Simulation summary

ωB97M-V//ωB97X-D3(BJ) run on gas-phase dissociation RuCpMe⁺ → RuMe⁺ + Cp (remark: not checked against measurements; a ground state's spin is unsure) finished: ΔE of dissociation at 0 K = 4.46 eV